Relaxed structures from a DFT study of the aqueous cleavage of the Si-O bond of Si(OSiH3)2Cl-OSiH3 (a cluster model of SiO2) by H3PO4; 3 further explicit waters

They can include metastable forms and fragments. Learned potentials proposed many of the starting structures.

An intermediate (1 Cl, 18 H, 10 O, 1 P and 4 Si atoms, singlet), relaxed in B3LYP-D4 in a continuum of water:
34
pbc="F F F"
Si 2.395 0.829 1.948
O 1.443 1.01 0.599
Si -0.164 1.209 0.31
Cl -0.164 2.978 1.95
O -1.246 0.398 1.252
Si -2.514 0.807 2.252
O -0.668 2.306 -0.784
Si -1.106 2.297 -2.381
O 1.328 -2.034 -0.274
P 0.632 -1.28 -1.451
O 1.724 -0.864 -2.452
O -0.291 -2.243 -2.237
O -0.185 -0.107 -0.926
O 2.921 1.285 -1.873
O -1.91 -3.449 -0.684
O -0.565 -2.337 1.486
H 3.011 2.117 2.331
H 1.597 0.277 3.066
H 3.461 -0.127 1.571
H -3.243 1.981 1.727
H -3.405 -0.378 2.231
H -2.056 1.035 3.638
H -2.274 1.412 -2.598
H -1.473 3.691 -2.719
H 0.021 1.861 -3.236
H 0.705 -2.246 0.498
H 2.255 0.007 -2.242
H -0.99 -2.745 -1.655
H 3.878 1.17 -1.753
H 2.562 1.436 -0.975
H -2.818 -3.112 -0.748
H -1.58 -3.153 0.196
H -0.431 -2.632 2.401
H -0.853 -1.399 1.532

The products' complex (1 Cl, 18 H, 10 O, 1 P and 4 Si atoms, singlet), relaxed in B3LYP-D4 in a continuum of water:
34
pbc="F F F"
Si -1.019 -1.048 3.525
O 0.013 -0.056 2.691
Si 0.652 0.486 1.335
Cl 2.291 1.629 1.89
O -0.313 1.418 0.46
Si -0.888 2.915 0.051
O -1.75 -1.33 0.693
Si -2.949 -0.541 -0.107
O 2.953 -0.798 -1.397
P 1.557 -1.369 -0.971
O 1.58 -2.845 -0.88
O 0.464 -0.853 -1.949
O 1.253 -0.738 0.446
O -0.861 -3.764 -0.005
O 3.097 1.834 -1.592
O 0.83 1.389 -3.088
H -2.417 -0.597 3.373
H -0.624 -0.905 4.948
H -0.841 -2.457 3.12
H 0.221 3.894 0.12
H -1.966 3.293 0.991
H -1.41 2.826 -1.329
H -2.525 -0.084 -1.455
H -4.146 -1.408 -0.271
H -3.312 0.64 0.71
H 3.044 0.204 -1.452
H 3.046 2.297 -0.74
H 1.59 1.766 -2.588
H 0.053 -3.546 -0.307
H 0.106 2.029 -3.013
H -1.452 -2.238 0.415
H 3.891 2.182 -2.029
H 0.576 0.076 -2.387
H -0.745 -4.3 0.793
